DFT results

With DFT-PBEsol, we obtain for HfTiCu (P4/nmm) a volume of 16.4 Å³ per atom.

Calculations on ZrS3 (Cmcm) (+1% uniaxial strain along [001]) with r²SCAN+D3(BJ) yield an energy relative to the unstrained cell of 0.907 meV/atom and a uniaxial stress, positive in tension of 1.422 GPa.

Calculations on TaNbGaC (Pm) with DFT (r2SCAN) yield an energy of formation of -0.62 eV per atom.

Calculations on TaWCr2C4 (C2/m) with DFT-PBEsol yield a density of states within about 0.2 eV of the Fermi level of 0.519 states/eV per atom, a spin polarisation near the Fermi level of 21.53 %, a shear modulus (Hill average) of 172.9 GPa, a Young's modulus (Hill average) of 437.3 GPa, a largest spin moment on one atom of 1.399 μB and a Poisson's ratio (Hill average) of 0.265.